Simulation summary

crystal, system, theory, remark, result
R-3 MgTiO3(01-12) with a C2/c GdNbO4(010) overlayer, -, r²SCAN+rVV10 with HSE06 band edges, 4f levels left out, valence band discontinuity ΔE_v (positive if higher in GdNbO4) -0.69 eV; conduction band discontinuity ΔE_c (positive if higher in GdNbO4) -0.77 eV
Pbcm TlF(100) on top of F-43m GaN(110), -, r²SCAN+rVV10, -, work of separation 0.72 J/m^2; d_min (film–substrate) 1.90 Å; interfacial dipole -1.03 eV
Fm-3m ThP(100) on P-3m1 Sc2C(0001), -, r²SCAN+rVV10, -, work of separation 1.81 J/m^2; d_min (film–substrate) 2.78 Å; V_CPD -1.40 eV
N in place of Si at the interface of TiSi(111) on Si(001), 1.12×10¹⁴ per cm², r²SCAN, another sort of site lies lower; an idealized interface; this method failed its lab check, "energy of the Si-site substitutional defect in the first atomic layer on the TiSi side, relative to the primary interface site 0.15 eV; energy for Si-site substitution in the TiSi interior with respect to the main interfacial site 1.42 eV; E_rel of an interstitial in the TiSi interior vs. the main interface site 1.11 eV"
Nb6C5 on GaAs(001), -, r²SCAN with HSE06 band edges, this method failed its lab check, n-type SBH 0.37 eV; p-type SBH 0.86 eV
R-3m YOF(0001) on top of C2/c Nb2O5(001), -, r²SCAN+rVV10, -, work of separation 0.71 J/m^2; d_min (film–substrate) 2.07 Å; interfacial dipole -1.11 eV
interface of AlGaAs (Al content 6.25%) with In0.375Al0.625As0.5P0.5 grown on GaAs(001), -, HSE06 + spin-orbit coupling, -, conduction band discontinuity ΔE_c (positive if higher in In0.375Al0.625As0.5P0.5) 0.174 eV; valence band discontinuity ΔE_v (positive if higher in Al0.0625Ga0.9375As) 0.454 eV; calculated energy gap of Al0.0625Ga0.9375As 1.373 eV; calculated energy gap of In0.375Al0.625As0.5P0.5 2.001 eV
Fddd TiGe2(010) on Fm-3m HfB12(111), -, r²SCAN+rVV10, -, d_min (film–substrate) 2.17 Å; V_CPD -1.44 eV
I4/m Hf5Te4(110) on top of C2/m NbAs2(20-1), -, r²SCAN+rVV10, -, work of separation 1.42 J/m^2; d_min (film–substrate) 2.59 Å; V_CPD -1.58 eV
"In in place of Si at the interface of SiO2 on Si(001), abrupt model", 1.69×10¹⁴ per cm², HSE, energies inside the insulator are largely the cost of charging the slab; an idealized interface; this method failed its lab check, "E(Si site, interior of Si) − E(main interface site) 0.11 eV; energy change on moving the impurity from the main interface site to a substitutional site in the third atomic layer of Si 0.00 eV"
P63/mmc LiNbO2(0001) on top of C2/m Ga4GeO8(20-1), -, r²SCAN+rVV10, -, work of separation 0.94 J/m^2; d_min (film–substrate) 1.85 Å; interfacial dipole -3.71 eV
R-3 CaSnO3(01-12) on top of F-43m GaP(110), -, r²SCAN+rVV10, -, work of separation 1.25 J/m^2; d_min (film–substrate) 1.91 Å; interfacial dipole -1.85 eV
P4/mmm FePt(001) on an I41/amd ThCl4(001) substrate, -, r²SCAN+rVV10 with HSE06 band edges, this method failed a lab check: a barrier's change between two metals on one substrate, n-type SBH 0.90 eV; p-type SBH 4.18 eV
PdSn on 3C-SiC(110), -, r²SCAN, -, interfacial energy 2.28 J/m^2
Au(111)/LaOBr(001) stack, -, r²SCAN+rVV10, this method failed a lab check: a work of adhesion's change between two substrates, work of separation 0.38 J/m^2; W_adh (upper limit 2 × metal surface energy) 0.38 J/m^2; contact angle 133 degrees
NbH2 on c-BN(001), -, r²SCAN, -, interfacial energy 3.19 J/m^2